Relaxed structures from a DFT study of these cases:
- a Si vacancy with added 3 H near the interface of SiO2 on the polar faces of 4H-SiC
- a Si vacancy near the interface of SiO2 on the polar faces of 4H-SiC

They can include metastable forms and reference structures, such as a clean host or a free molecule. Learned potentials proposed many of the starting structures, and made any amorphous part.

A periodic cell (C91H11O63Si119, charge +4, net moment 1 μB), relaxed in r2SCAN:
284
Lattice="11.0972 0 0 -0.4268 11.089 0 -0.8096 0.6209 25.9901" pbc="T T T"
C 4.059 4.623 0.503
C 4.927 1.624 0.636
C 3.157 7.617 0.606
C 7.952 1.031 0.73
C 0.965 5.294 0.718
C 6.15 6.855 0.692
C 8.273 9.016 0.703
C 10.845 0.104 0.75
C 1.881 2.374 0.756
C 10.007 3.04 0.77
C 7.027 3.882 0.774
C 9.175 6.057 0.813
C 0.177 8.28 0.799
C 5.297 9.806 0.78
C 2.309 10.552 0.751
Si 3.621 2.888 1.225
Si 2.748 5.845 1.153
Si 6.59 2.166 1.337
Si 5.735 5.122 1.286
Si 7.847 7.311 1.346
Si 4.868 8.076 1.317
Si 1.888 8.811 1.33
Si 7.027 10.312 1.26
Si 1.453 0.654 1.369
Si 0.6 3.57 1.368
Si 8.732 4.306 1.381
Si -0.231 6.577 1.427
Si 9.98 9.491 1.368
Si 4.027 11.034 1.351
Si 9.628 1.355 1.481
C 2.749 5.837 3.121
C 6.591 2.143 3.234
C 3.619 2.891 3.163
C 5.728 5.104 3.196
C 7.873 7.311 3.237
C 4.874 8.064 3.213
C 1.903 8.798 3.229
C 7.032 10.303 3.191
C 4.032 11.03 3.24
C 1.465 0.661 3.259
C 9.6 1.38 3.326
C 0.617 3.603 3.258
C 8.734 4.347 3.263
C -0.224 6.564 3.288
C 9.999 9.514 3.259
Si 6.169 0.421 3.848
Si 3.182 1.173 3.844
Si 5.309 3.38 3.831
Si 2.339 4.12 3.806
Si 7.437 5.586 3.844
Si 4.447 6.334 3.81
Si 1.497 7.065 3.836
Si 6.589 8.564 3.823
Si 0.208 1.889 3.907
Si 8.296 2.623 3.876
Si 10.444 4.836 3.879
Si 9.581 7.797 3.877
Si 3.604 9.3 3.851
Si 0.618 10.019 3.869
Si 8.725 10.743 3.885
C 2.346 4.123 5.738
C 4.458 6.338 5.733
C 1.499 7.069 5.749
C 6.593 8.559 5.742
C 6.172 0.411 5.76
C 3.184 1.17 5.764
C 0.201 1.893 5.799
C 8.299 2.623 5.773
C 5.316 3.375 5.751
C 10.445 4.844 5.774
C 7.446 5.588 5.753
C 9.588 7.801 5.777
C 3.61 9.299 5.764
C 0.624 10.023 5.783
C 8.727 10.748 5.783
Si 5.733 5.106 6.348
Si 7.869 7.321 6.347
Si 1.481 0.665 6.39
Si 9.58 1.388 6.374
Si 6.59 2.132 6.366
Si 3.615 2.891 6.372
Si 0.644 3.626 6.368
Si 8.731 4.351 6.357
Si 2.768 5.842 6.37
Si -0.208 6.573 6.355
Si 4.887 8.062 6.354
Si 1.912 8.792 6.378
Si 10.012 9.525 6.387
Si 7.019 10.273 6.38
Si 4.037 11.023 6.373
C 1.479 0.67 8.304
C 9.58 1.384 8.274
C 6.59 2.125 8.278
C 3.619 2.89 8.298
C 0.654 3.63 8.271
C 8.739 4.345 8.261
C 5.735 5.112 8.262
C 2.772 5.848 8.3
C -0.196 6.579 8.255
C 7.874 7.325 8.255
C 4.896 8.064 8.278
C 1.915 8.795 8.297
C 10.014 9.53 8.302
C 7.021 10.276 8.304
C 4.036 11.023 8.295
Si 10.053 3.097 8.839
Si 6.999 3.857 8.832
Si 9.185 6.097 8.797
Si 7.879 0.912 8.913
Si 4.887 1.656 8.921
Si 1.916 2.401 8.913
Si 4.041 4.613 8.911
Si 1.07 5.348 8.905
Si 6.17 6.832 8.87
Si 3.203 7.572 8.918
Si 0.206 8.298 8.894
Si 8.3 9.042 8.892
Si 5.31 9.787 8.899
Si 2.332 10.525 8.902
Si -0.661 11.261 8.902
C 10.072 3.08 10.721
C 6.993 3.854 10.714
C 9.196 6.092 10.663
C 1.916 2.411 10.847
C 6.186 6.84 10.823
C 0.201 8.296 10.815
C 5.304 9.803 10.827
C 2.321 10.533 10.812
C -0.672 11.263 10.828
C 7.878 0.91 10.879
C 4.884 1.664 10.88
C 4.053 4.626 10.857
C 1.083 5.351 10.856
C 3.226 7.59 10.875
C 8.29 9.027 10.854
Si 8.755 4.329 11.084
Si 7.918 7.259 11.269
Si 1.467 0.679 11.403
Si 6.603 2.169 11.442
Si 5.78 5.104 11.386
Si -0.232 6.559 11.385
Si 1.904 8.814 11.421
Si 10.017 9.536 11.401
Si 6.987 10.263 11.449
Si 4.008 11.017 11.442
Si 9.596 1.42 11.452
Si 3.605 2.916 11.484
Si 0.622 3.623 11.454
Si 2.796 5.87 11.479
Si 4.946 8.106 11.476
C 8.776 4.29 12.82
O 8.103 7.023 13.047
C 1.442 0.678 13.284
C 5.86 5.16 13.327
C -0.283 6.532 13.331
C 1.872 8.822 13.314
C 9.947 9.519 13.322
C 6.61 2.218 13.433
C 0.59 3.64 13.434
C 2.855 5.937 13.445
C 6.881 10.254 13.417
C 3.977 11.025 13.386
C 9.575 1.44 13.496
C 3.585 2.96 13.483
C 5.099 8.238 13.564
Si 7.693 5.358 13.768
Si 9.541 7.755 13.778
Si 6.081 0.501 13.916
Si 3.12 1.184 13.913
Si 8.369 2.868 13.909
Si 10.226 4.78 13.86
Si 4.654 6.439 13.933
Si 1.424 7.113 13.933
Si 0.59 10.048 13.92
Si 8.658 10.779 13.933
Si 0.235 1.89 14.028
Si 5.336 3.464 13.98
Si 3.535 9.282 14.049
Si 2.271 4.234 14.075
C 6.382 8.972 14.115
C 8.737 4.455 15.161
O 8.865 7.726 15.274
H 1.198 7.216 15.373
O 8.425 10.392 15.542
O 3.046 0.966 15.586
O 5.486 3.677 15.629
Si 7.785 8.89 15.643
O 0.639 10.234 15.573
H 4.644 0.636 15.745
O 5.66 0.555 15.674
O 0.522 1.701 15.687
O 2.002 4.487 15.695
O 5.031 6.284 15.709
O 3.273 9.017 15.68
H 8.698 4.539 16.244
Si 1.574 0.553 16.25
H 4.961 7.081 16.311
Si 5.23 4.85 16.676
Si 2.351 5.145 17.138
O 2.417 6.769 17.064
Si 2.978 8.286 17.118
H 10.475 1.812 17.184
Si 6.194 0.751 17.291
O 7.455 1.719 17.252
O 8.327 8.823 17.392
O 3.861 4.644 17.455
H 8.782 9.678 17.516
O 4.537 8.119 17.64
O 1.735 0.443 17.84
O 6.288 5.254 17.793
O 6.054 10.315 17.763
O 4.879 1.424 17.905
O 9.972 1.428 17.915
O 2.102 9.13 18.146
Si 8.597 2.112 18.385
O 1.468 4.599 18.358
O 8.7 3.731 18.492
O 8.858 6.444 18.622
Si 5.478 9.028 18.621
Si 8.237 7.899 18.872
O 6.64 7.987 19.04
Si 1.464 10.374 19.001
Si 4.506 2.213 19.303
O 2.961 2.624 19.278
Si 5.892 5.011 19.419
O 5.479 3.461 19.498
Si 8.716 5.033 19.477
O -0.002 10.091 19.572
O 8.083 1.384 19.728
Si 1.843 3.712 19.698
H 4.848 5.92 19.873
O 4.688 9.582 19.862
O 8.975 8.759 19.96
O 0.5 2.962 20.19
O 7.28 5.196 20.211
O 2.426 10.681 20.271
O 4.885 1.157 20.436
O 9.869 4.883 20.565
Si 10.035 9.726 20.749
Si 3.986 10.739 20.764
O 2.416 4.642 20.902
Si 8.6 1.164 21.271
Si -0.533 3.593 21.297
O 9.202 10.995 21.276
O 9.431 2.508 21.64
O 1.025 6.673 21.746
O -0.342 8.935 21.933
O 7.292 0.914 22.18
Si 1.629 5.24 22.214
O 4.571 10.526 22.236
O 0.385 4.193 22.495
Si 0.153 7.619 22.736
Si 5.605 11.483 23.098
O 9.933 6.777 23.187
O 2.507 5.503 23.533
O 5.143 1.523 23.778
O 1.111 7.981 23.987
O 8.829 4.446 24.083
O 4.116 3.694 24.206
O 3.918 8.172 24.25
O 9.728 2.006 24.278
O 5.071 5.986 24.298
O 6.659 8.25 24.261
O 2.398 10.134 24.323
O 8.709 10.349 24.317
O 6.176 10.667 24.34
O -0.01 11.222 24.313
O 2.583 1.602 24.365
Si 9.568 5.868 24.475
Si 3.681 5.164 24.616
Si 4.048 2.2 24.741
Si 2.427 8.572 24.744
Si 5.307 7.51 24.811
Si 7.322 9.651 24.844
Si 1.486 11.322 24.898
Si 9.623 11.611 24.874
Si 8.782 3.107 25.032
O 7.419 2.138 25.317
O -0.103 5.684 25.273
O 8.522 6.752 25.351
H 0.993 3.004 25.65
H 6.251 4.492 25.669
H -0.653 8.855 25.693
H 4.45 10.44 25.678

A periodic cell (C91H11O63Si119, charge +4, net moment 1 μB), relaxed in r2SCAN:
284
Lattice="11.0972 0 0 -0.4268 11.089 0 -0.8096 0.6209 25.9901" pbc="T T T"
C 4.06 4.625 0.505
C 4.927 1.628 0.647
C 3.161 7.614 0.607
C 7.958 1.028 0.732
C 0.97 5.292 0.721
C 6.156 6.854 0.692
C 8.28 9.012 0.706
C 10.85 0.102 0.752
C 1.886 2.373 0.758
C 10.014 3.038 0.773
C 7.032 3.88 0.773
C 9.181 6.054 0.814
C 0.182 8.278 0.8
C 5.301 9.806 0.782
C 2.314 10.551 0.754
Si 3.624 2.89 1.231
Si 2.752 5.844 1.157
Si 6.595 2.165 1.338
Si 5.739 5.121 1.285
Si 7.852 7.308 1.347
Si 4.872 8.074 1.317
Si 1.894 8.808 1.331
Si 7.033 10.309 1.26
Si 1.458 0.652 1.37
Si 0.605 3.568 1.371
Si 8.738 4.304 1.381
Si -0.226 6.575 1.427
Si 9.986 9.489 1.37
Si 4.031 11.034 1.354
Si 9.633 1.353 1.484
C 2.755 5.836 3.123
C 6.598 2.141 3.236
C 3.623 2.891 3.167
C 5.734 5.102 3.196
C 7.879 7.308 3.237
C 4.88 8.062 3.213
C 1.909 8.796 3.23
C 7.038 10.301 3.191
C 4.037 11.028 3.243
C 1.471 0.659 3.261
C 9.606 1.378 3.328
C 0.623 3.601 3.26
C 8.74 4.345 3.263
C -0.217 6.563 3.289
C 10.006 9.513 3.26
Si 6.176 0.419 3.848
Si 3.188 1.171 3.845
Si 5.315 3.378 3.832
Si 2.345 4.12 3.809
Si 7.443 5.583 3.843
Si 4.453 6.332 3.81
Si 1.503 7.064 3.837
Si 6.595 8.562 3.822
Si 0.214 1.888 3.909
Si 8.303 2.621 3.877
Si 10.45 4.835 3.879
Si 9.587 7.795 3.877
Si 3.611 9.298 3.852
Si 0.625 10.017 3.87
Si 8.731 10.741 3.886
C 2.353 4.122 5.74
C 4.465 6.336 5.732
C 6.6 8.557 5.741
C 6.179 0.409 5.76
C 3.191 1.168 5.766
C 0.209 1.891 5.8
C 8.307 2.621 5.773
C 5.324 3.374 5.751
C 10.453 4.842 5.774
C 7.453 5.586 5.753
C 1.506 7.067 5.75
C 9.596 7.799 5.777
C 3.617 9.297 5.764
C 0.631 10.021 5.784
C 8.734 10.746 5.784
Si 5.74 5.104 6.348
Si 7.876 7.319 6.346
Si 1.489 0.663 6.39
Si 9.588 1.386 6.373
Si 6.597 2.13 6.365
Si 3.622 2.89 6.373
Si 0.652 3.624 6.368
Si 8.739 4.349 6.355
Si 2.775 5.841 6.371
Si -0.2 6.571 6.354
Si 4.894 8.059 6.354
Si 1.92 8.79 6.378
Si 10.02 9.523 6.386
Si 7.026 10.27 6.379
Si 4.045 11.021 6.373
C 1.488 0.667 8.306
C 9.588 1.381 8.272
C 6.598 2.122 8.275
C 3.627 2.888 8.299
C 0.662 3.627 8.271
C 8.747 4.343 8.257
C 5.743 5.11 8.259
C 2.78 5.847 8.299
C -0.188 6.577 8.253
C 7.882 7.323 8.254
C 4.904 8.062 8.277
C 1.925 8.793 8.299
C 10.023 9.527 8.303
C 7.029 10.273 8.303
C 4.045 11.021 8.295
Si 10.061 3.096 8.836
Si 7.007 3.855 8.829
Si 9.194 6.094 8.794
Si 7.886 0.91 8.91
Si 4.896 1.654 8.921
Si 1.925 2.398 8.913
Si 4.05 4.612 8.912
Si 1.079 5.346 8.904
Si 6.177 6.83 8.871
Si 3.214 7.569 8.921
Si 0.216 8.295 8.892
Si 8.308 9.04 8.888
Si 5.318 9.784 8.9
Si 2.341 10.523 8.902
Si -0.652 11.26 8.899
C 10.081 3.078 10.718
C 7.002 3.852 10.706
C 9.206 6.09 10.659
C 6.195 6.839 10.817
C 0.213 8.293 10.817
C 5.312 9.799 10.825
C 2.332 10.53 10.818
C -0.661 11.261 10.829
C 7.887 0.908 10.874
C 4.893 1.662 10.88
C 1.926 2.407 10.851
C 4.062 4.626 10.853
C 1.092 5.348 10.85
C 3.241 7.587 10.877
C 8.299 9.025 10.853
Si 8.761 4.327 11.08
Si 7.924 7.254 11.263
Si 1.478 0.677 11.396
Si 9.601 1.419 11.444
Si 6.613 2.171 11.44
Si 0.629 3.624 11.448
Si 5.791 5.103 11.388
Si -0.222 6.552 11.381
Si 1.923 8.806 11.415
Si 10.024 9.53 11.385
Si 6.994 10.263 11.444
Si 4.023 11.014 11.444
Si 3.619 2.919 11.484
Si 2.805 5.867 11.486
Si 4.962 8.101 11.494
C 8.785 4.289 12.816
O 8.112 7.024 13.036
C 1.451 0.673 13.307
C 5.87 5.154 13.301
C -0.274 6.528 13.329
C 1.895 8.816 13.327
C 9.96 9.516 13.323
C 6.62 2.217 13.425
C 0.597 3.638 13.427
C 2.856 5.934 13.433
C 6.892 10.253 13.407
C 3.99 11.023 13.398
C 9.581 1.437 13.492
C 3.596 2.962 13.475
C 5.116 8.224 13.543
Si 7.686 5.347 13.763
Si 9.541 7.739 13.768
Si 0.603 10.032 13.821
Si 6.099 0.506 13.911
Si 3.146 1.197 13.901
Si 8.371 2.87 13.905
Si 10.228 4.776 13.858
Si 1.437 7.094 13.93
Si 8.656 10.779 13.928
Si 0.228 1.902 14.006
Si 5.354 3.474 13.996
Si 4.674 6.42 14.011
Si 2.282 4.241 14.07
C 6.39 8.968 14.11
Si 3.582 9.263 14.062
C 8.741 4.449 15.156
O 8.872 7.724 15.261
H 1.197 7.241 15.373
O 8.434 10.377 15.531
O 3.06 1.019 15.592
O 5.498 3.669 15.631
O 4.924 6.26 15.639
Si 7.771 8.876 15.629
O 0.668 10.269 15.627
O 5.683 0.579 15.671
H 4.682 0.663 15.744
O 0.505 1.709 15.684
O 1.996 4.477 15.687
O 3.325 9.008 15.698
H 8.694 4.529 16.239
H 0.869 9.523 16.238
Si 1.626 0.714 16.304
Si 5.206 4.956 16.583
Si 2.385 5.136 17.128
O 2.433 6.758 17.065
Si 3.005 8.26 17.13
H 10.445 1.825 17.22
Si 6.217 0.718 17.295
O 7.451 1.717 17.261
O 3.881 4.62 17.434
O 8.341 8.801 17.361
H 8.636 9.713 17.543
O 6.29 5.288 17.722
O 6.126 10.26 17.659
O 1.749 0.496 17.867
O 9.955 1.399 17.934
O 1.83 9.128 17.875
O 4.895 1.29 17.991
O 4.353 8.292 17.988
O 1.466 4.613 18.338
Si 8.582 2.105 18.4
O 8.72 3.717 18.487
O 8.894 6.431 18.607
Si 5.549 9.093 18.686
Si 8.259 7.878 18.845
O 6.665 7.969 19.017
Si 1.483 10.335 18.953
O 2.957 2.649 19.21
Si 4.499 2.226 19.301
Si 5.888 5.011 19.32
O 5.517 3.443 19.406
Si 8.711 5.025 19.465
O 0.054 10.155 19.632
O 8.059 1.377 19.739
Si 1.843 3.726 19.672
H 4.829 5.883 19.812
O 9.028 8.77 19.89
O 5.12 9.855 19.994
O 2.614 10.472 20.093
O 0.501 2.972 20.168
O 7.261 5.2 20.153
O 4.743 1.28 20.562
O 9.845 4.87 20.575
Si 10.043 9.728 20.747
Si 4.074 10.794 20.788
O 2.42 4.638 20.89
Si 8.588 1.153 21.28
Si -0.532 3.585 21.287
O 9.178 10.973 21.274
O 9.445 2.484 21.634
O 1.022 6.665 21.735
O -0.351 8.922 21.928
O 7.28 0.912 22.193
Si 1.633 5.234 22.203
O 4.51 10.58 22.31
O 0.391 4.183 22.483
Si 0.155 7.608 22.732
Si 5.602 11.5 23.136
O 9.936 6.768 23.186
O 2.506 5.511 23.523
O 5.187 1.558 23.837
O 1.114 7.974 23.98
O 8.835 4.441 24.086
O 4.091 3.696 24.208
O 9.74 2.005 24.278
O 5.071 5.982 24.301
O 3.921 8.166 24.251
O 6.664 8.247 24.261
O 2.396 10.125 24.328
O 8.715 10.347 24.319
O -0.004 11.219 24.315
O 2.596 1.59 24.365
O 6.181 10.663 24.358
Si 9.573 5.863 24.477
Si 3.674 5.171 24.614
Si 2.429 8.563 24.743
Si 4.048 2.208 24.758
Si 5.311 7.506 24.811
Si 7.33 9.645 24.848
Si 1.492 11.316 24.901
Si 9.629 11.608 24.875
Si 8.794 3.103 25.035
O 7.439 2.127 25.322
O -0.097 5.681 25.275
O 8.528 6.75 25.352
H 0.999 3.004 25.652
H 6.256 4.489 25.668
H -0.647 8.853 25.694
H 4.451 10.439 25.68

A periodic cell (C91H11O63Si119, charge +4, net moment 1 μB), relaxed in r2SCAN:
284
Lattice="11.0972 0 0 -0.4268 11.089 0 -0.8096 0.6209 25.9901" pbc="T T T"
C 4.046 4.614 0.493
C 4.915 1.619 0.634
C 3.133 7.597 0.562
C 10.839 0.088 0.739
C 7.947 1.014 0.722
C 1.876 2.36 0.746
C 0.957 5.278 0.709
C 6.138 6.842 0.669
C 8.262 9.003 0.682
C 2.303 10.537 0.737
C 10.003 3.025 0.762
C 7.021 3.868 0.759
C 9.167 6.042 0.795
C 0.166 8.265 0.782
C 5.288 9.795 0.761
Si 2.737 5.832 1.145
Si 3.613 2.88 1.222
Si 6.585 2.154 1.327
Si 5.728 5.109 1.271
Si 7.837 7.296 1.325
Si 4.852 8.061 1.288
Si 1.879 8.794 1.31
Si 7.019 10.296 1.25
Si 4.02 11.021 1.339
Si 1.448 0.639 1.358
Si 0.595 3.555 1.361
Si 8.727 4.293 1.369
Si -0.239 6.562 1.415
Si 9.97 9.476 1.354
Si 9.622 1.34 1.474
C 2.747 5.824 3.111
C 1.464 0.647 3.247
C 6.59 2.13 3.224
C 3.616 2.88 3.156
C 0.615 3.589 3.249
C 5.726 5.09 3.182
C 7.87 7.295 3.218
C 4.868 8.048 3.19
C 1.901 8.781 3.211
C 9.996 9.499 3.245
C 7.029 10.287 3.18
C 4.03 11.015 3.227
C 9.599 1.366 3.317
C 8.733 4.332 3.251
C -0.226 6.549 3.276
Si 6.168 0.408 3.838
Si 3.182 1.159 3.833
Si 5.309 3.367 3.822
Si 2.337 4.108 3.8
Si 7.436 5.571 3.832
Si 4.446 6.319 3.798
Si 1.494 7.051 3.828
Si 6.586 8.546 3.807
Si 3.603 9.284 3.835
Si 0.208 1.875 3.898
Si 8.296 2.609 3.868
Si 10.443 4.822 3.871
Si 9.578 7.781 3.864
Si 0.618 10.004 3.854
Si 8.724 10.729 3.875
C 6.177 0.398 5.749
C 5.32 3.362 5.742
C 2.347 4.109 5.731
C 7.45 5.572 5.743
C 4.463 6.321 5.723
C 1.501 7.053 5.742
C 6.599 8.539 5.728
C 3.616 9.282 5.747
C 3.191 1.157 5.75
C 0.207 1.879 5.789
C 8.303 2.609 5.765
C 10.449 4.828 5.767
C 9.593 7.784 5.764
C 0.631 10.009 5.767
C 8.732 10.735 5.772
Si 5.74 5.091 6.345
Si 7.877 7.302 6.343
Si 4.893 8.045 6.345
Si 1.491 0.651 6.377
Si 9.587 1.377 6.366
Si 6.593 2.12 6.359
Si 3.618 2.878 6.364
Si 0.646 3.61 6.365
Si 8.736 4.336 6.351
Si 2.773 5.827 6.364
Si -0.206 6.556 6.353
Si 1.919 8.778 6.366
Si 10.02 9.51 6.37
Si 7.024 10.255 6.366
Si 4.042 11.007 6.36
C 1.496 0.659 8.29
C 9.593 1.376 8.269
C 6.596 2.115 8.275
C 3.626 2.879 8.29
C 0.657 3.613 8.273
C 8.748 4.328 8.255
C 5.751 5.095 8.261
C 2.785 5.831 8.292
C -0.191 6.559 8.258
C 7.891 7.3 8.255
C 4.907 8.046 8.264
C 1.929 8.78 8.282
C 10.028 9.515 8.279
C 7.03 10.254 8.284
C 4.045 11.006 8.277
Si 10.054 3.095 8.848
Si 7.021 3.847 8.841
Si 9.194 6.063 8.815
Si 7.885 0.889 8.885
Si 4.887 1.637 8.903
Si 1.926 2.389 8.913
Si 4.057 4.599 8.912
Si 1.086 5.33 8.903
Si 6.182 6.819 8.87
Si 3.217 7.556 8.913
Si 0.222 8.284 8.877
Si 8.317 9.024 8.874
Si 5.317 9.769 8.89
Si 2.345 10.51 8.895
Si -0.64 11.245 8.872
C 7.022 3.839 10.739
C 9.211 6.043 10.706
C 7.887 0.883 10.837
C 10.071 3.076 10.756
C 1.106 5.331 10.846
C 6.207 6.83 10.816
C 0.225 8.283 10.787
C 8.319 9.01 10.818
C 5.312 9.785 10.806
C 2.337 10.521 10.807
C -0.634 11.242 10.788
C 4.873 1.641 10.857
C 1.931 2.406 10.855
C 4.081 4.613 10.857
C 3.245 7.574 10.859
Si 8.761 4.299 11.203
Si 7.938 7.254 11.258
Si 1.494 0.672 11.408
Si 9.62 1.365 11.363
Si 6.584 2.13 11.372
Si 5.805 5.103 11.405
Si -0.194 6.552 11.368
Si 1.929 8.799 11.412
Si 10.045 9.521 11.368
Si 7 10.229 11.428
Si 3.625 2.911 11.5
Si 0.639 3.617 11.468
Si 2.822 5.859 11.479
Si 4.961 8.091 11.492
Si 4.023 10.994 11.458
C 8.771 4.221 13.034
O 8.158 7.024 13.028
C 1.468 0.688 13.29
C 5.907 5.169 13.328
C -0.229 6.546 13.28
C 1.907 8.815 13.306
C 10.004 9.523 13.265
C 6.919 10.198 13.335
C 9.6 1.334 13.43
C 6.569 2.139 13.367
C 2.879 5.923 13.422
C 3.995 11.008 13.403
Si 8.306 2.574 13.529
C 3.631 2.962 13.503
C 0.597 3.64 13.469
C 5.111 8.212 13.52
Si 9.622 7.789 13.747
Si 7.713 5.476 13.828
Si 10.293 4.864 13.92
Si 1.473 7.104 13.909
Si 0.627 10.043 13.897
Si 8.66 10.681 13.92
Si 6.117 0.404 13.967
Si 3.165 1.183 13.969
Si 0.226 1.876 14.013
Si 5.394 3.473 13.996
Si 4.681 6.429 14.002
Si 3.581 9.271 14.035
Si 2.304 4.237 14.072
C 6.411 8.935 14.096
O 9.002 7.852 15.228
C 8.944 5.188 15.326
H 1.239 7.194 15.354
O 8.406 10.34 15.524
O 6.051 0.414 15.596
O 2.94 1.068 15.603
O 5.65 3.712 15.629
Si 7.738 8.831 15.604
O 0.664 10.207 15.555
O 0.35 1.635 15.708
H 8.628 4.195 15.688
O 1.975 4.54 15.678
O 4.952 6.29 15.662
O 3.326 9.005 15.679
Si 1.53 0.552 16.216
H 9.08 5.834 16.183
Si 5.244 4.957 16.587
Si 6.251 0.782 17.137
H -0.572 1.832 17.127
Si 2.401 5.17 17.108
O 2.457 6.805 17.134
H 5.122 7.61 17.112
Si 2.971 8.326 17.095
O 7.537 8.367 17.138
O 7.624 1.683 17.209
O 3.886 4.602 17.376
O 5.001 1.634 17.697
O 4.6 8.187 17.716
O 1.645 0.5 17.817
O 6.225 5.394 17.791
O 5.996 10.476 17.976
O 10.145 1.841 18.057
O 2.191 9.23 18.146
O 1.507 4.619 18.327
Si 8.494 2.248 18.424
O 8.567 3.841 18.5
Si 8.072 7.955 18.645
H -0.286 2.204 18.728
O 8.78 6.499 18.653
Si 5.536 9.171 18.8
Si 1.482 10.462 18.985
Si 4.568 2.259 19.141
O 2.991 2.608 19.211
Si 5.821 5.098 19.396
O 6.612 8.128 19.369
O 9.027 8.947 19.437
O 5.459 3.537 19.485
Si 8.615 5.132 19.52
Si 1.899 3.713 19.635
O 0.046 10.206 19.598
O 8.11 1.452 19.738
H 4.75 5.978 19.848
O 4.507 9.532 19.927
O 0.47 2.981 20.037
O 4.994 1.144 20.209
O 7.184 5.279 20.247
O 2.4 10.864 20.253
O 9.79 4.847 20.569
Si 9.955 9.682 20.551
Si 3.959 10.837 20.724
O 2.436 4.592 20.881
Si -0.536 3.581 21.248
O 9.096 10.892 21.201
Si 8.605 1.129 21.275
O 9.533 2.415 21.621
O 1.002 6.621 21.674
O -0.528 8.766 21.714
O 7.293 0.965 22.185
Si 1.64 5.221 22.177
O 4.517 10.689 22.211
O 0.419 4.136 22.421
Si 0.098 7.581 22.63
Si 5.602 11.539 23.103
O 9.926 6.712 23.151
O 2.485 5.522 23.507
O 5.189 1.581 23.829
O 1.073 8.03 23.849
O 8.835 4.417 24.071
O 4.04 3.689 24.183
O 3.89 8.14 24.212
O 6.642 8.235 24.245
O 2.587 1.575 24.347
O 9.737 1.99 24.266
O 5.053 5.965 24.284
O 2.398 10.121 24.307
O 8.694 10.343 24.298
O 6.157 10.644 24.294
O -0.015 11.196 24.3
Si 9.566 5.843 24.464
Si 3.652 5.166 24.604
Si 4.031 2.205 24.748
Si 2.39 8.549 24.682
Si 5.286 7.494 24.787
Si 7.305 9.64 24.821
Si 1.482 11.301 24.885
Si 9.62 11.592 24.864
Si 8.788 3.084 25.027
O 7.436 2.105 25.311
O -0.099 5.685 25.258
O 8.517 6.73 25.331
H 0.99 2.992 25.64
H 6.247 4.478 25.654
H -0.665 8.836 25.676
H 4.443 10.433 25.659
